{"compound": "monoclinic TiWAl6", "space_group": "C2/m", "system": "Cd replacing Al (next to 8 Al, 2 Ti and 2 W), 1 of 18 replaced", "method": "AM05", "remark": "doubtful: it includes the strain energy of another functional's geometry", "substitution energy [eV]": 1.00}
{"compound": "GaAlN2", "space_group": "P3m1", "method": "PBE0@PBE", "theoretical band gap [eV]": 4.87}
{"compound": "AlIn5P2As3Sb", "space_group": "P1", "method": "DFT-r2SCAN", "theoretical band gap [eV]": 0.56}
{"compound": "In", "system": "(111) film, about 10 Å thick, with Mg for the outermost In", "method": "DFT-r2SCAN", "remark": "doubtful", "density of states within about 0.2 eV of the Fermi level [states/eV per atom]": 0.313}
{"compound": "rhombohedral Ni2Cu5", "space_group": "R-3m", "system": "(11-20) surface plane, film thickness 6.3 Å", "method": "DFT-PBE", "density of states within about 0.2 eV of the Fermi level [states/eV per atom]": 0.719, "spin polarisation near the Fermi level [%]": -36.29, "largest spin moment on one atom [μB]": 0.466}
{"compound": "CoNiSi2", "space_group": "P21", "system": "(100) surface, 8.8 Å film", "method": "DFT-r2SCAN", "work function [eV]": 5.06}
{"compound": "monoclinic TiPdSi2", "space_group": "P21/m", "method": "PET-OMAD-S (machine-learned potential)", "remark": "doubtful: it relaxed to a cell whose proportions differ from the given one's by over 8%", "volume [Å³ per atom]": 14.6}
{"compound": "trigonal Nb2CN", "space_group": "P3m1", "system": "(11-20) surface plane, film thickness 8.1 Å", "method": "DFT-PBEsol", "density of states within about 0.2 eV of the Fermi level [states/eV per atom]": 0.514}